According to DFT (LDA), β-CsPbBr3 (ε_[001] = -2%, uniaxial) (remark: doubtful: the result may have an error that comes from the set-up or the analysis) has an electron effective mass m* of 0.26 m_0. According to DFT-PBEsol, the lanthanum gold oxide LaAuO2 (space group Pnnm, orthorhombic) ((010) biaxial strain, ε = +0.5%) has an electron effective mass m* of 0.40 m_0. At the mBJ level, BeTe (space group F-43m) (+0.8% biaxial strain in the (111) plane) shows an electron effective mass m* of 0.41 m_0. At the DFT (r2SCAN) level, InGaAl3Sb5 (space group Cm) (remark: doubtful) shows an electron effective mass m* of 0.17 m_0. At the hybrid DFT (HSE06) level, LiLaS2 (space group R-3m) shows an electron effective mass m* of 0.49 m_0. According to DFT (r2SCAN), the sodium lanthanum silver chloride NaLaAg2Cl6 (space group R3, rhombohedral) (external pressure of 6 GPa) has an electron effective mass m* of 0.59 m_0. According to HSE06+D3, Ge2 H6 O2 S1 (space group Cmcm, orthorhombic) (ε_[010] = -1.5%, uniaxial) has an electron effective mass m* of 0.77 m_0. At the rVV10 level, 1T-PtS2 (space group P-3m1) (+2% biaxial strain in the (10-10) plane) shows an electron effective mass m* of 0.28 m_0.